First-principles data

At the transition-state theory on rev-vdW-DF2//r2SCAN+rVV10 level, the reaction Mn(EtCp)2 → C14H17Mn* + H* (by C-H scission; Mn(EtCp)2 = bis(ethylcyclopentadienyl)manganese) on pristine Ru(0001) (cell footprint 1.01 nm², gas pressure set to 10 Pa) (remark: this method missed its lab check on sticking probabilities; crowded by its periodic images; the gas's spin state is unsure) shows a log10 of the reactive sticking probability at 250 °C of 0.0.
According to transition-state theory on HSE06-D3(BJ)//r2SCAN+rVV10, the reaction MoO2Cl2 → MoO2Cl* + Cl* at a full inhibitor layer of aniline (bound by aniline → C6H6N* + H*; 1.7 per nm²), less one molecule per cell, on adsorbate-free amorphous HfO₂ (cell footprint 1.19 nm², gas pressure set to 10 Pa) (remark: not checked against measurements; an upper limit; one patch of a glass that a learned potential made; the reference layer relaxed to a lower form; with estimated vibrations) has a log10 of the reactive sticking probability at 400 °C of 0.0.
At the transition-state theory on rev-vdW-DF2//r2SCAN+rVV10 level, the reaction [C4H9S]* + MoCl5 → Cl* + [C4H9S]MoCl4 at a full inhibitor layer of butanethiol (bound by BuSH → C4H9S* + H*; 3.6 per nm²) on bare CoSi2(111), ending in a Si-Co-Si trilayer (1.10 nm² cell, gas at 10 Pa) (remark: not checked against measurements; each molecule is taken to wait as the bound ion; with estimated vibrations) shows a log10 of the reactive sticking probability at 400 °C of -9.7.
At the transition-state theory on HSE06-D3(BJ)//r2SCAN+rVV10 level, the reaction O-H* + Zr(NMe2)4 → O-Zr(NMe2)3* + HNMe2 (Zr(NMe2)4 = tetrakis(dimethylamido)zirconium) at a full inhibitor layer of butanethiol (bound by BuSH + OH* → C4H9S* + H2O; 3.0 per nm²) on hydroxylated ZrO₂(1̄11) in the monoclinic phase, with 4.5 bridging OH/nm² (cell footprint 1.33 nm², gas pressure set to 10 Pa) (remark: not checked against measurements; an unconfirmed saddle; other bonds change too; the true top may be higher; with estimated vibrations) shows a log10 of the reactive sticking probability at 250 °C of -3.2.